Simulation summary

RPBE predicts that ordered Pd-for-Ru substitution (1 per 16 Ru sites) in elemental ruthenium (Ru) (P6₃/mmc) (neutral Ru15Pd cell of symmetry P-6m2) has a lattice constant a_avg expressed for the parent unit cell of 2.739 angstrom and an average lattice constant ⟨c⟩ in terms of the host cell of 4.326 angstrom.

DFT (PBEsol) gives an ordered alloy with In on 1 of 16 Cu sites in Cu (Fm-3m) (neutral Cu15In cell of symmetry Im-3m) a lattice constant a_avg expressed for the parent unit cell of 3.624 angstrom.

RPBE predicts that ordered Si-for-In substitution (1 per 8 In sites) in indium monophosphide (InP) (F-43m) (neutral In7SiP8 cell of symmetry F-43m) has a lattice constant a_avg expressed for the parent unit cell of 5.964 angstrom.

DFT (PBEsol) predicts that ordered Mo-for-W substitution (1 per 16 W sites) in wolfram (W) (Im-3m) (neutral W15Mo cell of symmetry Pm-3m) has a lattice constant a_avg expressed for the parent unit cell of 3.152 angstrom.